Relaxed structures from a DFT study of NF3 adsorbed on α-cristobalite SiO2(101) with 4.9 F per nm²

They can include metastable forms and reference structures, such as a clean host or a free molecule. Learned potentials proposed many of the starting structures, and made any amorphous part.

A slab (F11H8NO56Si32), relaxed in r2SCAN+rVV10 with the first 40 atoms held:
108
Lattice="12.8567 0 0 -2.0524 12.6918 0 0 0 25" pbc="T T F"
H 7.08 2.814 5
H 3.353 5.987 5
H -0.375 9.16 5
H 8.755 12.333 5
H 1.73 0.184 5.474
H 10.859 3.357 5.474
H 7.132 6.53 5.474
H 3.405 9.703 5.474
O 5.86 1.102 6.332
O 2.133 4.275 6.332
O 11.262 7.448 6.332
O 7.535 10.621 6.332
Si 6.589 2.542 6.355
Si 2.862 5.715 6.355
Si -0.866 8.888 6.355
Si 8.264 12.061 6.355
Si 2.254 0.294 6.843
O 9.267 0.518 6.773
Si 11.383 3.467 6.843
O 5.539 3.691 6.773
Si 7.656 6.64 6.843
O 1.812 6.864 6.773
Si 3.929 9.813 6.843
O 10.941 10.037 6.773
O 0 2.816 6.898
O 9.129 5.989 6.898
O 5.402 9.162 6.898
O 1.675 12.335 6.898
Si 5.232 0.017 7.345
O 2.383 1.84 7.29
Si 1.505 3.19 7.345
O 11.512 5.013 7.29
Si 10.634 6.363 7.345
O 7.785 8.186 7.29
Si 6.907 9.536 7.345
O 4.058 11.358 7.29
O 7.806 2.577 7.414
O 4.078 5.75 7.414
O 0.351 8.923 7.414
O 9.48 12.096 7.414
Si 9.104 1.718 7.845
Si 5.376 4.891 7.847
Si 1.648 8.065 7.844
Si 10.778 11.237 7.845
O 10.408 2.673 7.866
O 6.68 5.846 7.865
O 2.953 9.018 7.866
O -0.774 12.192 7.865
O 5.269 0.643 8.833
O 1.536 3.821 8.833
O 10.664 6.989 8.835
O 6.944 10.174 8.83
O 8.901 1.123 9.33
O 5.174 4.303 9.335
O 1.438 7.474 9.33
O 10.576 10.643 9.331
Si 4.712 0.362 10.32
O 0.235 2.102 10.303
Si 0.981 3.535 10.32
O 9.377 5.277 10.328
Si 10.119 6.712 10.327
O 5.665 8.441 10.291
Si 6.392 9.884 10.317
O 1.915 11.62 10.31
O 3.669 1.522 10.726
O -0.063 4.69 10.738
O 9.075 7.868 10.742
O 5.337 11.03 10.736
Si 9.509 1.271 10.821
Si 5.78 4.45 10.828
Si 2.06 7.623 10.814
Si -1.67 10.796 10.82
O 10.981 0.613 10.888
O 7.253 3.794 10.893
O 3.537 6.978 10.856
O -0.2 10.135 10.886
O 9.65 2.824 11.243
O 2.197 9.173 11.244
O -1.525 12.349 11.236
Si 12.489 0.991 11.302
Si 8.762 4.162 11.315
O 5.922 6.001 11.256
Si 5.041 7.344 11.292
Si 1.307 10.51 11.306
O 5.923 0.395 11.386
O 2.193 3.564 11.382
O 11.34 6.754 11.382
O 7.602 9.923 11.382
O 8.528 0.491 11.83
Si 3.499 2.72 11.796
O 4.796 3.671 11.837
Si -0.217 5.899 11.798
O 1.095 6.831 11.83
Si 8.907 9.077 11.8
O 10.206 10.023 11.835
Si 5.176 12.238 11.797
F 5.079 7.949 12.745
F 12.53 1.567 12.764
F 8.799 4.726 12.781
F 1.344 11.085 12.769
F 3.298 2.115 13.226
F -0.426 5.32 13.238
F 8.697 8.494 13.238
F 4.97 11.652 13.234
N 3.468 5.87 13.856
F 2.582 4.837 14.113
F 2.852 6.931 14.48
F 4.497 5.582 14.724

A slab (F11H8NO56Si32), relaxed in r2SCAN+rVV10 with the first 40 atoms held:
108
Lattice="12.8567 0 0 -2.0524 12.6918 0 0 0 25" pbc="T T F"
H 7.08 2.814 5
H 3.353 5.987 5
H -0.375 9.16 5
H 8.755 12.333 5
H 1.73 0.184 5.474
H 10.859 3.357 5.474
H 7.132 6.53 5.474
H 3.405 9.703 5.474
O 5.86 1.102 6.332
O 2.133 4.275 6.332
O 11.262 7.448 6.332
O 7.535 10.621 6.332
Si 6.589 2.542 6.355
Si 2.862 5.715 6.355
Si -0.866 8.888 6.355
Si 8.264 12.061 6.355
Si 2.254 0.294 6.843
O 9.267 0.518 6.773
Si 11.383 3.467 6.843
O 5.539 3.691 6.773
Si 7.656 6.64 6.843
O 1.812 6.864 6.773
Si 3.929 9.813 6.843
O 10.941 10.037 6.773
O 0 2.816 6.898
O 9.129 5.989 6.898
O 5.402 9.162 6.898
O 1.675 12.335 6.898
Si 5.232 0.017 7.345
O 2.383 1.84 7.29
Si 1.505 3.19 7.345
O 11.512 5.013 7.29
Si 10.634 6.363 7.345
O 7.785 8.186 7.29
Si 6.907 9.536 7.345
O 4.058 11.358 7.29
O 7.806 2.577 7.414
O 4.078 5.75 7.414
O 0.351 8.923 7.414
O 9.48 12.096 7.414
Si 9.104 1.719 7.845
Si 5.377 4.892 7.845
Si 1.649 8.064 7.845
Si 10.778 11.237 7.845
O 10.408 2.673 7.866
O 6.68 5.848 7.865
O 2.953 9.019 7.865
O -0.774 12.192 7.865
O 5.261 0.646 8.833
O 1.538 3.816 8.835
O 10.663 6.99 8.834
O 6.932 10.166 8.834
O 8.902 1.127 9.33
O 5.183 4.297 9.33
O 1.446 7.47 9.33
O 10.576 10.643 9.33
Si 4.698 0.369 10.319
O 0.223 2.108 10.307
Si 0.972 3.54 10.321
O 9.354 5.281 10.309
Si 10.101 6.714 10.321
O 5.629 8.455 10.313
Si 6.373 9.889 10.322
O 1.899 11.628 10.309
O 3.655 1.529 10.726
O -0.069 4.703 10.726
O 9.06 7.875 10.728
O 5.328 11.045 10.738
Si 9.506 1.279 10.822
Si 5.779 4.453 10.826
Si 2.05 7.624 10.822
Si -1.677 10.797 10.822
O 10.975 0.616 10.896
O 7.247 3.789 10.918
O 3.519 6.962 10.897
O -0.208 10.134 10.897
O 9.65 2.833 11.241
O 5.924 6.008 11.237
O 2.196 9.179 11.235
O -1.531 12.352 11.235
Si 12.484 0.994 11.306
Si 8.76 4.169 11.314
Si 5.029 7.341 11.309
Si 1.302 10.513 11.306
O 5.907 0.403 11.385
O 2.174 3.567 11.397
O 11.31 6.746 11.388
O 7.586 9.923 11.386
O 8.519 0.502 11.826
Si 3.491 2.729 11.794
O 4.78 3.687 11.825
Si -0.235 5.904 11.794
O 1.061 6.854 11.831
Si 8.894 9.078 11.794
O 10.191 10.027 11.832
Si 5.164 12.255 11.796
F 12.53 1.566 12.769
F 8.818 4.75 12.773
F 5.071 7.912 12.772
F 1.348 11.085 12.769
F 3.309 2.134 13.232
F -0.436 5.309 13.229
F 8.691 8.486 13.23
F 4.964 11.676 13.239
N 6.956 2.034 14.114
F 6.474 3.317 14.298
F 8.303 2.201 14.383
F 6.516 1.4 15.249
